Computed values

According to rev-vdW-DF2, WNbSe3Te (space group #156) ((0001) plane strained biaxially by +1%) has a strain component in the direction normal to (0001) of -0.476 %.
According to DFT-PBEsol, corundum-type Cr2O3 ((0001) plane strained biaxially by -1%) has a strain component in the direction normal to (0001) of 1.100 %.
At the DFT-PBE level, VMoN2 (space group P63/mmc) (-0.8% biaxial strain in the (0001) plane) shows a strain component in the direction normal to (0001) of 0.333 %.
According to rev-vdW-DF2, Sn2Si3C4Ge (space group #156) ((0001) plane strained biaxially by -0.75%) has a strain component in the direction normal to (0001) of 0.100 %.
At the DFT-PBEsol level, AuAg3In (space group #160) ((0001) plane strained biaxially by +1.5%) shows a strain component in the direction normal to (0001) of -1.447 %.
At the PBE+D3(BJ) level, HfZrS2Se2 (space group P3m1) (+1.2% biaxial strain in the (0001) plane) shows a strain component in the direction normal to (0001) of -0.484 %.
At the PBE+D3(BJ) level, 2H-WSSe ((0001) plane strained biaxially by -1%) shows a strain component in the direction normal to (0001) of 0.359 %.
According to DFT-PBEsol, Cd5ZnS6 (space group #156) ((0001) plane strained biaxially by +1%) has a strain component in the direction normal to (0001) of -0.870 %.
At the PBE+D3(BJ) level, MnBi2Se2Te2 (space group #160) ((0001) plane strained biaxially by +1%) shows a strain component in the direction normal to (0001) of -1.067 %.
At the DFT-PBEsol level, IrCo (space group #166) ((0001) plane strained biaxially by +1%) shows a strain component in the direction normal to (0001) of -0.488 %.
According to PBE+D3(BJ), SbVSe4 (space group #187) ((0001) plane strained biaxially by +1%) has a strain component in the direction normal to (0001) of -0.778 %.
At the DFT-PBEsol level, Ti6SeS5 (space group #187) ((0001) plane strained biaxially by -1.5%) shows a strain component in the direction normal to (0001) of 0.987 %.
According to r2SCAN+D3(BJ), PbHgTe2 (space group #160) ((0001) plane strained biaxially by +1.2%) has a strain component in the direction normal to (0001) of -1.133 %.
According to PBE+D3(BJ), Sn3S5Se (space group #156) ((0001) plane strained biaxially by -0.75%) has a strain component in the direction normal to (0001) of 0.680 %.
At the DFT-PBEsol level, ScBiFe2O6 (space group #146) ((0001) plane strained biaxially by +1.5%) shows a strain component in the direction normal to (0001) of -1.941 %.
According to DFT-PBE, 14H-SiC (space group P3m1) (+3% biaxial strain in the (0001) plane) has a strain component in the direction normal to (0001) of -0.566 %.
According to DFT-PBEsol, LaN3O6 (space group R3m) (-3.6% biaxial strain in the (0001) plane) has a strain component in the direction normal to (0001) of 2.956 %.
According to DFT-PBEsol, CrTiCN (space group #160) ((0001) plane strained biaxially by +1%) (remark: not the ground state) has a strain component in the direction normal to (0001) of -0.687 %.
According to DFT-PBEsol, NbW2CN2 (space group #187) ((0001) plane strained biaxially by -0.8%) has a strain component in the direction normal to (0001) of 0.387 %.
According to DFT-PBEsol, FePtNi (space group P3m1) (+2% biaxial strain in the (0001) plane) has a strain component in the direction normal to (0001) of -1.356 %.
According to DFT-PBE, CuInO2 (space group #156) ((0001) plane strained biaxially by -2.25%) has a strain component in the direction normal to (0001) of 2.541 %.
At the rev-vdW-DF2 level, Ge2SbAsTe5 (space group P3m1) (+0.75% biaxial strain in the (0001) plane) shows a strain component in the direction normal to (0001) of -0.794 %.
At the DFT-PBEsol level, CoAgCu (space group #156) ((0001) plane strained biaxially by -1.5%) (remark: doubtful) shows a strain component in the direction normal to (0001) of 1.135 %.
At the PBE+D3(BJ) level, TiW2NbS8 (space group #156) ((0001) plane strained biaxially by +2%) shows a strain component in the direction normal to (0001) of -0.655 %.
According to PBE+D3(BJ), Mo2SeTe3 (space group #156) ((0001) plane strained biaxially by +1.5%) has a strain component in the direction normal to (0001) of -0.676 %.
According to DFT-PBEsol, Zn5Se2Te3 (space group #160) ((0001) plane strained biaxially by -1.2%) has a strain component in the direction normal to (0001) of 0.781 %.
According to DFT-PBEsol, Ta3Nb3V2N8 (space group #156) ((0001) plane strained biaxially by -1.6%) has a strain component in the direction normal to (0001) of 0.602 %.
According to DFT-r2SCAN, In6Sb5N (space group #157) ((0001) plane strained biaxially by -3.6%) has a strain component in the direction normal to (0001) of 1.992 %.
At the DFT-PBEsol level, Na3LiS4 (space group P-3m1) (-1.2% biaxial strain in the (0001) plane) shows a strain component in the direction normal to (0001) of 0.403 %.
At the DFT-PBE level, Pt2Si3 (space group P63/mmc) (-0.75% biaxial strain in the (0001) plane) shows a strain component in the direction normal to (0001) of 0.448 %.
At the DFT (LDA) level, Fe3Co3Si2 (space group #160) ((0001) plane strained biaxially by -0.5%) shows a strain component in the direction normal to (0001) of 0.335 %.
According to DFT-PBE, BeZnS2 (space group #156) ((0001) plane strained biaxially by -3%) has a strain component in the direction normal to (0001) of 1.383 %.